DFT results

## Os4Al (I4/m)
PET-OMat-S (machine-learned potential) results
V/N: 14.4 A^3/atom

## Pd1 Zn1 Zr2 (Fm-3m, no. 225)
PET-MAD-S 1.6 (machine-learned potential) results
V/N: 18.5 A^3/atom